First-principles data

ordered Si<sub>0.5</sub>Ge<sub>0.5</sub>C in P4/mmm, No. 123 was studied in DFT-PBE, where its electronic DOS in a window of about ±0.2 eV centered on the Fermi energy equals 0.339 states/eV per atom and its avg. Fermi velocity v<sub>F</sub> equals 5.402 10⁵ m/s.